Simulation summary

Formula; Space group; Method; Remark; Potential of zero charge (RPBE) [V]; Electrochemical double layer capacitance per unit area at the RPBE level [μF/cm²]
AlCo3Mn2; P-3m1; RPBE; on (10−14); -0.27; 20.4